We ran r2SCAN+U on orthorhombic Sr<sub>2</sub>LaCoO<sub>5</sub> (Fmmm, no. 69) and found that its magnetization M is 0.00 μ_B/atom.
We ran r2SCAN+rVV10 on Pt2Se (Pm) (remark: the magnetic order is undecided) and found that its magnetization M is 0.04 μ_B/atom.